DFT results

* W2Mo in No. 69, (001)-oriented surface, 20.0 Å thick film: LDA computed Eg 0.00 eV
* GeSb2Te4 in No. 166: GGA-PBEsol atomic volume 28.9 A^3/atom
* rhombohedral Sb in No. 166, neutral Sb vacancy, 32 atoms per supercell, pure elements as reference: SevenNet-l3i5 (machine-learned potential) formation enthalpy 0.91 eV; vs experiment: Sb (rhombohedral, R-3m): vacancy formation energy 1.4 eV
* CdCl2 in No. 115, ultrathin sheet, N = 2 layers: LDA electron effective mass m* 0.43 mₑ
* WC-type VN, (11-20)-oriented surface, 5.5 Å thick film: GGA-PBE workfunction 4.07 eV; vs experiment: VN (Fm-3m): work function 3.56 eV
* CrNbS2Se2 in No. 10, ultrathin sheet, N = 2 layers: rev-vdW-DF2 workfunction 5.49 eV
* 3R-NbS2, ultrathin sheet, 1L: r²SCAN+rVV10 DOS within ~0.2 eV of EF 0.914 states/eV per atom
* TiO2-II in Pbcn, (100) surface, 6.9 Å film: GGA-PBE ionization energy 7.80 eV; vs experiment: TiO2 (anatase, I41/amd): ionisation energy 7.3 eV (valence band maximum relative to vacuum)
* Pt3TeSSe4, ultrathin sheet: HSE06 (remark: doubtful) ionization energy 6.15 eV
* TaNbO5 in No. 31, (100)-oriented surface, 5.8 Å thick film: GGA-PBE E_surf 0.61 J m⁻²
* KEuAu2Al2 in No. 8, (010)-oriented surface, 9.7 Å thick film: GGA-PBE maximum local spin moment 6.842 μ_B
* LaCuNCl in R3m, (11-20) surface, 8.0 Å film: PET-OMat-S (machine-learned potential) E_surf 0.53 J m⁻²